| formula | symmetry | case | theory | distance of the gold atom from its nominal lattice position [Å] |
|---|---|---|---|---|
| bixbyite indium(III) oxide | - | Au_In center, In site with S₆ symmetry, charge state +2 | DFT (r2SCAN) | 0.00 |
| zinc-blende gallium(III) arsenide | F-43m | Au_Ga center, charge state -2 | DFT (r2SCAN) | 0.01 |